r2SCAN+rVV10 gives La3AlO (Pm-3m) a modulus of rigidity of 42.3 GPa and a Young's modulus of elasticity of 106 GPa. r2SCAN+U gives CuSi2O5 (Pmma) a bulk modulus K of 52 GPa. r2SCAN+rVV10 gives Tl₂Sb₄Te (R3̄m) a magnetization M of 0.0 μB per atom. DFT-r2SCAN gives PdGa₂O₃ (R3m) (remark: the magnetic order is undecided) a magnetization M of 0.0 μB per atom. DFT-r2SCAN predicts that Ta₂VNi₆Ga₃ (Cmcm) has a magnetization M of 0.0 μB per atom. HSEsol gives KTaS₄ (P1) an E_f of -1.0 eV atom⁻¹. DFT-r2SCAN predicts that Na₃NbO₄ (I4̄3m) has a calculated bandgap of 4.7 eV. r2SCAN+rVV10 predicts that CsLaSn₄S₁₀ (P1̄) has a magnetization M of 0.0 μB per atom. DFT-r2SCAN predicts that SrIr₂As₂ (I4/mmm) has a modulus of rigidity of 30 GPa and a Young's modulus of elasticity of 81.8 GPa. DFT-r2SCAN predicts that Ti4Mn (I4/m) has a magnetization M of 0.0 μB per atom. DFT-r2SCAN predicts that Ba₂Ir₂S₅ (P3) has a calculated bandgap of 0.0 eV. r2SCAN+U predicts that Ca₂MnTc₃O₉ (Pnma) has a modulus of rigidity of 87 GPa and a Young's modulus of elasticity of 228 GPa.